The reaction F* + SiMe3* → SiMe3F (ligand's removal by a reducing agent's fragment; following SiMe3F → SiMe3* + F*; the grafted Si is bonded to one Pt of the surface) on clean Pt(111) (1.07 nm² cell) was studied in RPBE//r2SCAN+rVV10 (remark: not checked against measurements; its electronic state is in doubt), where its activation barrier equals 0.47 eV, its reverse barrier (from the adsorbed products) equals 1.83 eV and its overall barrier (largest rise from any state to a later one, desorption included) equals 0.47 eV.